Calculations on cubic Ca3MgC (Pm-3m) with PET-MAD-S 1.6 (machine-learned potential) yield a formation energy per atom of 0.12 eV per atom. Calculations on monoclinic HfLi2Au2Hg (Cm) with r²SCAN yield a formation energy per atom of -0.34 eV per atom. Calculations on orthorhombic ZrRhPdAg (Pmmm) with GGA-PBEsol yield a formation energy per atom of -0.59 eV per atom. With GGA-PBEsol, we obtain for cubic MoMnCoGa (F-43m) a formation energy per atom of -0.09 eV per atom. Calculations on monoclinic ordered Mo0.5W0.5Pt2Co (C2/m) (2 + 2 superlattice) with SOGGA11 (remark: doubtful: it includes the strain energy of another functional's geometry) yield a formation energy per atom of -0.24 eV per atom. With r²SCAN+SOC, we obtain for orthorhombic Hf2ZrN (Cmmm) (remark: doubtful: it includes the strain energy of another functional's geometry) a formation energy per atom of -1.05 eV per atom. With PET-MAD-S 1.6 (machine-learned potential), we obtain for orthorhombic LaZr2Si (Cmcm) a formation energy per atom of -0.47 eV per atom. Calculations on tetragonal NiPtAuZn (P4/mmm) (2 + 2 superlattice) with r²SCAN yield a formation energy per atom of -0.24 eV per atom. With PET-OMat-S (machine-learned potential), we obtain for Ti2SnC MAX phase a formation energy per atom of -0.76 eV per atom. Calculations on Rb2Sn2AsBi (P3m1) with HSE yield a formation energy per atom of -0.33 eV per atom. With r²SCAN+rVV10, we obtain for tetragonal Pt2AuZn (P4/mmm) (remark: doubtful: it includes the strain energy of another functional's geometry) a formation energy per atom of -0.28 eV per atom. With GGA-PBEsol, we obtain for trigonal ordered Mg0.5Zn1.5CoSn (P3m1) a formation energy per atom of -0.07 eV per atom.